compound, symmetry, theory, D(EF) [per eV per atom]
trigonal Li6U2ZrN6, P-31m, DFT-r2SCAN, 0.38
Sr5LaZn6, Cmmm, DFT-r2SCAN, 0.64
trigonal VRuGe, P-3m1, DFT-r2SCAN, 0.64
monoclinic Tl4TeSe4, C2/m, r²SCAN+rVV10, 0.007
orthorhombic MgAu2Al3, Pmc21, DFT-r2SCAN, 0.25
hexagonal YPdPb, P-62m, DFT-r2SCAN, 0.31
orthorhombic LaYAl2, Imm2, DFT-r2SCAN, 0.46
YNi2Ge, R-3m, DFT-r2SCAN, 0.58